According to LDA, rhombohedral ZnGeHfSnO₆ (R3) (remark: doubtful: the cell and its end members may not have kept one structure) has a mixing enthalpy with respect to R3 ZnGeSn₂O₆ and R3 ZnGeHf₂O₆ of 8.881 meV atom⁻¹.